Computed values

Ca2TiO4 (Fddd), neutral Ca vacancy, 28-atom cell; HSE06; cell spin magnetic moment: 2 Bohr magnetons
Au4PtSc5 (110) (P4/mmm), thickness t = 9.4 Å; PET-OMat-S (machine-learned potential); surface energy: 1.05 J/m²
CrBr2 (P42/mnm), (001) surface, 5.6 Å film; HISS; largest on-site spin moment: 3.849 Bohr magnetons
MoWMnAl (F-43m); GGA-PBEsol; volume: 14.2 Å³/atom
Mo2Ta5 (0001) (R-3m), thickness t = 13.0 Å; EAM (force field); surface energy: 2.77 J/m²
NiTa4P (101) (P4/mcc), thickness t = 3.8 Å; r²SCAN; average distance from each atom to its closest neighbor: 2.499 Å; z_max − z_min of the slab's atomic positions: 2.645 Å; smallest interatomic separation: 2.368 Å
MgGeAs2 (I-42d), Ta_Ge, 1/8 substitution; MACE-MPA-0 (machine-learned potential); energy of substitution: 0.39 eV
PdPt4Ru (P4/mmm); rev-vdW-DF2; theoretical band gap: 0.00 eV
TiZrHf2O2 (C2/m); GGA-PBEsol; volume: 14.5 Å³/atom
L12 Pt3Sn (Pm-3m), Ag substituting for Sn, 1 in 8; r2SCAN+SOC; energy of substitution: 1.32 eV
La2MgGeO6 (R-3), Sr_La, 1/6 substitution; r2SCAN+D3(BJ); energy of substitution: 3.89 eV
InCdRbBr6 (P312); MACE-MPA-0+D3(BJ) (machine-learned potential); bulk modulus B: 13 GPa
V7Si (I4/mmm); MACE-MPA-0 (machine-learned potential); ΔHf: -0.19 eV/atom
FrRuF6 (R-3m), (11-20) surface, 12.2 Å film; HSE06; magnetic moment per atom: 0.38 μB/atom
Zn3Rh2IrZr3 (P31m), neutral N_i, supercell size: 27 atoms, reference: pure elements; GGA-PBEsol; formation energy E_f: -1.28 eV
WPt2Ge3 (Pmc21), neutral Ge interstitial, 24-atom cell; HSE12; density of states within about 0.4 eV of the Fermi energy: 0.215 states/eV per atom
Rb4CuSi2O7 (P-1), neutral Rb vacancy (11-fold site), 28-atom cell, from the pure elements; GGA-PBEsol (remark: doubtful); formation energy E_f: 2.88 eV
CoSc2SiGe (010) (C2/m), thickness t = 5.9 Å; GAM; workfunction: 3.75 eV
WTiZr3Si3 (P-6c2), Nb_Ti, 1/4 substitution; GGA-PBEsol; energy of substitution: 0.18 eV
W6NbTa (Cmmm), neutral Nb_Ta, supercell size: 32 atoms, reference: pure elements; HSE06 (remark: doubtful: it includes the strain energy of another functional's geometry); formation energy E_f: 0.12 eV
ZnIr2Hf (Fm-3m), neutral v_Ir, supercell size: 32 atoms; LDA+SOC; density of states within about 0.4 eV of the Fermi energy: 0.270 states/eV per atom
Ni3Pt4Co3Fe6 (Cmmm), Ag_Co (next to 8 Fe and 4 Pt), 1/6 substitution; r²SCAN; lattice parameter a: 7.429 Å; lattice parameter b: 7.349 Å; c-axis length: 7.455 Å; mean distance between the dopant and its 12 nearest neighbours: 2.714 Å; ΔV_atom/V_atom: 1.427 %
AlIn2N3 (Cm), Si_Al (site 1 of 2), Si doping level: 25%; r²SCAN; lattice parameter a: 12.33 Å; lattice parameter b: 3.364 Å; c-axis length: 8.221 Å; mean distance between the dopant and its 4 nearest neighbours: 1.824 Å; ΔV_atom/V_atom: -0.174 %
CuNi3S8 (R-3); PBEsol+DMFT; maximum dynamically screened moment of a d shell in the paramagnetic state: 0.391 Bohr magnetons; highest instantaneous on-site magnetic moment of the d electrons: 1.129 Bohr magnetons